formula  case  theory  remark  nearest-neighbor distance of Ru [angstrom]
additional ruthenium atom in the amorphous CaMgSi2O6 matrix  charge +3, mean over cells' lowest sites  r²SCAN  this method missed its lab check; a learned potential made the glass  1.98